- Sc<sub>2</sub>Ag<sub>2</sub>Te<sub>3</sub>Se in Pc, at the lattice parameters of Ag<sub>2</sub>In<sub>2</sub>Te<sub>3</sub>Se: r²SCAN theoretical band gap 1.79 eV
- Pb<sub>2</sub>GeBr<sub>6</sub> in R-3m: DD-RSH-CAM theoretical band gap 3.47 eV